Calculated properties

Ag3Zr2 (P4/nmm); r2SCAN+SOC; DOS near EF (about ±0.2 eV): 0.599 states/eV per atom
HfV2C2 (R-3m); DFT-HSE06; DOS near EF (about ±0.2 eV): 0.243 states/eV per atom
HgRh2Ca2 (Immm); OFR2; DOS near EF (about ±0.2 eV): 0.670 states/eV per atom
AlB2-type CaSi2; PBEsol+U; DOS near EF (about ±0.2 eV): 0.524 states/eV per atom; average vF: 6.672 10⁵ m/s
AuCu3-type Sn3La; rSCAN (remark: doubtful); DOS near EF (about ±0.2 eV): 0.565 states/eV per atom
AgNi5 (P4/mmm), lattice parameters set to Ni5Cu values; optB88-vdW; DOS near EF (about ±0.2 eV): 1.394 states/eV per atom; spin polarization near the Fermi level: -73.25 %; highest spin moment of any atom: 0.621 Bohr magnetons
ZnRuTi2 (P4/mmm); M06-SX; DOS near EF (about ±0.2 eV): 0.141 states/eV per atom
InZn (I41/amd); HSEsol; DOS near EF (about ±0.2 eV): 0.324 states/eV per atom; average vF: 16.25 10⁵ m/s
SrMoF6 (C2/m), +1.5% biaxial strain in the (100) plane; DFT-PBEsol; DOS near EF (about ±0.2 eV): 0.853 states/eV per atom; spin polarization near the Fermi level: 100 %; highest spin moment of any atom: 1.643 Bohr magnetons; energy relative to the unstrained structure: 1.840 meV per atom; mean in-plane stress (negative in compression): 1.422 GPa
TiMoN (P31m); DFT-PBEsol; DOS near EF (about ±0.2 eV): 0.470 states/eV per atom; VRH shear modulus G: 153.8 GPa; isotropic Young's modulus in the Voigt–Reuss–Hill (VRH) scheme: 389.1 GPa; elastic stiffness c11: 489.8 GPa; elastic stiffness c12: 148.6 GPa; elastic stiffness c13: 186.9 GPa
Ir2Au5 (C2/m); DFT-PBEsol; DOS near EF (about ±0.2 eV): 0.924 states/eV per atom; VRH shear modulus G: 42.45 GPa; isotropic Young's modulus in the Voigt–Reuss–Hill (VRH) scheme: 119.1 GPa; Poisson's ratio (Hill): 0.403; longitudinal acoustic velocity (polycrystalline average): 3.613 km/s; polycrystalline shear wave velocity: 1.454 km/s
NiRh3La2 (R-3m); mBEEF; DOS near EF (about ±0.2 eV): 0.544 states/eV per atom